1. monoclinic Al4GaP3As2 [Cm]: DFT (PBEsol) (remark: doubtful) me* 0.33 m_e
2. Li2PtH4 [I4/mmm]: DFT (PBE) me* 0.37 m_e
3. α-magnesium dichloride, free-standing 2D crystal, 2-layer: PBEsol+D3 me* 3.20 m_e
4. monoclinic InGa2Al2SbAs4 [Cm]: DFT (LDA) me* 0.05 m_e